Computed values

[PBE] TaNb2N3 (Immm): formation enthalpy = -1.0 eV per atom
[RPBE] LiGaS2 (P3m1) (remark: doubtful: it includes the strain energy of another functional's geometry): formation enthalpy = -0.7 eV per atom
[SevenNet-0 (machine-learned potential)] NaPt3B (P6/mmm): formation enthalpy = -0.4 eV per atom
[PBE] FeCoNi2 (F-43m) (remark: doubtful: it includes the strain energy of another functional's geometry): formation enthalpy = 0.0 eV per atom